DFT results

| Crystal | Space group | Case | Functional | Remark | Substitution energy E_sub [eV] |
|---|---|---|---|---|---|
| IrTe2 | P-3m1 | Bi substituting for Te, 1 in 18 | PET-OMAD-S (machine-learned potential) | doubtful: it includes the strain energy of another functional's geometry | 0.56 |
| titanium carbide Ti₂C | I4₁/amd, No. 141 | O atom occupying a C lattice site, 1-in-8 replacement | GGA-PBEsol | - | -3.52 |
| Ge3Si3N8 | R3 | Sb substituting for Ge, 1 in 6 | PBE+D3 | doubtful: it includes the strain energy of another functional's geometry | 4.12 |
| sillimanite (Al₂O₅Si) | - | Sn atom occupying an Al lattice site (4-fold site), 1-in-8 replacement | GGA-PBEsol | doubtful | 6.23 |
| In2TeP | R-3m | Cl substituting for P, 1 in 7 | GGA-PBE | - | -1.18 |
| δ-MoN | P6₃mc, No. 186 | In atom occupying a Mo lattice site (site 1 of 2), 1-in-16 replacement | GGA-PBE | doubtful: it includes the strain energy of another functional's geometry | 3.86 |
| ZB AsGa | - | Al atom occupying a Ga lattice site, 1-in-16 replacement | GGA-PBEsol | doubtful | -0.22 |
| CSi₃ | P4̄m2, No. 115 | As atom occupying a Si lattice site (next to 4 Si), +1.2% biaxial strain in the (001) plane, 1/24 doping | GGA-PBEsol | - | -0.25 |